Calculated properties

Q: What does r²SCAN give for Pb2ZrNbO6 (P4/mmm) (started as Pmmm)?
A: The density is 8.295 g/cm3, the mean NN distance is 2.210 Å, the cell length a is 4.111 Å, the lattice parameter c is 8.227 Å and the shortest interatomic distance involving Pb is 2.906 Å.

Task: estimate the GGA-PBE result for sodium tungstate (Na2WO4) (Cmcm).
Answer: density 4.392 g/cm3, mean NN distance 1.948 Å, cell length a 6.353 Å, b 9.637 Å, lattice parameter c 7.256 Å and average nearest-neighbor distance at the 4-coordinate W site 1.794 Å

Q: What does rev-vdW-DF2 give for TaSi5C3Ge3 (P3m1)?
A: The density is 5.316 g/cm3, the mean NN distance is 2.156 Å, the cell length a is 3.003 Å, the lattice parameter c is 23.01 Å and the average nearest-neighbor distance at the 10-coordinate Ta site is 2.898 Å.

Task: estimate the PBE+D3(BJ) result for VW3S8 (Imm2).
Answer: density 6.950 g/cm3, mean NN distance 2.381 Å, cell length a 3.151 Å, b 23.84 Å, lattice parameter c 5.463 Å and average nearest-neighbor distance at the 6-coordinate V site 2.349 Å

Q: What does GGA-PBEsol give for La1 O6 Pb2 Rb1 (P4/mmm)?
A: The density is 7.969 g/cm3, the mean NN distance is 2.292 Å, the cell length a is 4.210 Å, the lattice parameter c is 8.639 Å and the average nearest-neighbor distance at the 6-coordinate Pb site is 2.158 Å.

Task: estimate the rev-vdW-DF2 result for ordered GeSe0.75S0.25 (P-1).
Answer: density 5.079 g/cm3, mean NN distance 2.528 Å, cell length a 5.828 Å, b 5.830 Å and lattice parameter c 10.87 Å

Q: What does GGA-PBEsol give for Nb2S5 (Pmm2)?
A: The density is 3.716 g/cm3, the mean NN distance is 2.330 Å, the cell length a is 4.651 Å, the b is 8.864 Å, the lattice parameter c is 7.503 Å and the mean distance between the S site and its first-shell neighbors is 2.385 Å.

Q: What does r²SCAN give for Na2CaSiO4 (I-42m)?
A: The density is 2.964 g/cm3, the mean NN distance is 1.888 Å, the cell length a is 5.742 Å, the lattice parameter c is 6.055 Å and the average nearest-neighbor distance at the 4-coordinate Na site is 2.215 Å.
When Na2CaSiO4 (isometric, P213) is measured, the density is 2.79 g/cm³.

Q: What does r²SCAN give for Mo2 N3 W1 (P-3m1)?
A: The density is 11.51 g/cm3, the mean NN distance is 2.172 Å, the cell length a is 2.849 Å and the lattice parameter c is 17.16 Å.

Q: What does GGA-PBEsol give for Nb2 O6 Sn1 (P-3m1)?
A: The density is 6.563 g/cm3, the mean NN distance is 2.055 Å, the cell length a is 3.610 Å, the lattice parameter c is 8.978 Å and the average nearest-neighbor distance at the 8-coordinate Sn site is 2.474 Å.

Q: What does GGA-PBE give for ordered ZnS0.5Se0.5 (P-4m2)?
A: The density is 4.595 g/cm3, the mean NN distance is 2.400 Å, the cell length a is 3.954 Å, the lattice parameter c is 5.588 Å and the average nearest-neighbor distance at the 4-coordinate Zn site is 2.422 Å.

Task: estimate the DFT-LDA result for Cd1 S4 Sc2 (P1).
Answer: density 3.215 g/cm3, mean NN distance 2.405 Å, cell length a 6.736 Å, b 6.874 Å and lattice parameter c 7.834 Å

Q: What does GGA-PBEsol give for Cr1 N2 Ta1 (P4/mmm)?
A: The density is 11.20 g/cm3, the mean NN distance is 2.109 Å, the cell length a is 3.029 Å, the lattice parameter c is 4.219 Å and the average nearest-neighbor distance at the 6-coordinate Ta site is 2.131 Å.

Task: estimate the r²SCAN result for vanadium dioxyfluoride (VO2F) (P4/mmm).
Answer: density 3.386 g/cm3, mean NN distance 1.833 Å, cell length a 3.604 Å, lattice parameter c 3.849 Å and average nearest-neighbor distance at the 6-coordinate V site 1.843 Å

Task: estimate the GGA-PBEsol result for lanthanum oxide (La2O3) (P6/mmm) (starting from the P321 structure).
Answer: density 4.843 g/cm3, mean NN distance 2.439 Å, cell length a 6.299 Å, lattice parameter c 3.251 Å and shortest interatomic distance involving La 2.439 Å
In experiments on La2O3 (hexagonal, P-3m1), the density is 6.51 g/cm³ (X-ray).

Task: estimate the PBE+D3(BJ) result for Pt1 S1 Se1 (P-3m1) (ordering with P-3m1 symmetry, 25% of pairs unlike).
Answer: density 9.137 g/cm3 and mean NN distance 2.451 Å